CrVW2O8 in Cmmm by r2SCAN+U -> first-order pressure coefficient of the electronic gap -13.8 meV/GPa, calculated derivative of the band gap with respect to ln V 3.32 eV, calculated direct band gap deformation potential ∂E<sub>g</sub>,dir/∂ln V 3.33 eV, d ln μ/d ln V of the magnetic moment μ 0.20, bulk modulus 240 GPa
BaSr<sub>5</sub>Te<sub>6</sub> in C2/m, #12 by r2SCAN+rVV10 -> first-order pressure coefficient of the electronic gap -68.1 meV/GPa, calculated derivative of the band gap with respect to ln V 2.44 eV, calculated direct band gap deformation potential ∂E<sub>g</sub>,dir/∂ln V 1.59 eV, bulk modulus 35.8 GPa
CoF<sub>12</sub>O<sub>4</sub>S<sub>2</sub>Sb<sub>2</sub> in P-1, #2 by r2SCAN+U+rVV10 -> first-order pressure coefficient of the electronic gap -19.8 meV/GPa, calculated derivative of the band gap with respect to ln V 0.31 eV, calculated direct band gap deformation potential ∂E<sub>g</sub>,dir/∂ln V 0.28 eV, d ln μ/d ln V of the magnetic moment μ -0.01, bulk modulus 15.9 GPa
Zn3In2S6 in P3m1 by r2SCAN+rVV10 -> first-order pressure coefficient of the electronic gap 83.1 meV/GPa, calculated derivative of the band gap with respect to ln V -5.63 eV, calculated direct band gap deformation potential ∂E<sub>g</sub>,dir/∂ln V -5.63 eV, bulk modulus 67.8 GPa